Computed values

atomic C on the Ni-terminated δ-Ni2Si(100) surface, axes b < a < c, 1.9 C atoms/nm², most stable site by rev-vdW-DF2 -> vibrational wavenumber of C in the frozen host (lowest of its three modes) 303 1/cm, median of the three carbon vibration frequencies in the rigid-lattice approximation 445 1/cm, C vib. freq. (fixed host, max. of 3 modes) 732 1/cm